DFT results

Formula & System & Method & Remark & Interatomic potential energy U(r) at r = 0.9 Å [eV] & Interatomic potential energy U(r) at r = 1 Å [eV] & Interatomic potential energy U(r) at r = 1.1 Å [eV] \\
\hline
two-atom system of uncharged Cs and Pt in free space & lowest electronic state found, relative to the separate atoms & scalar-relativistic r2SCAN & not checked against measurements & 548.3 & 343.9 & 216.5 \\